DFT results

[MACE-MPA-0+D3(BJ) (machine-learned potential)] Sc2TaNbO8 (space group P2): volume = 11.8 Å³/atom
[DFT (LDA)] niobium phosphide (NbP) (space group I41md), -1.6% equibiaxial strain in (100): volume = 15.1 Å³/atom
[DFT-PBE] CuBiS2 (space group Pnma), +3% uniaxial strain along [100], other dimensions held: electron band mass = 0.43 mₑ
[PET-OMAD-S (machine-learned potential)] BaAl2SnO6 (space group P4/mmm), under an applied pressure of 12 GPa: volume = 10.1 Å³/atom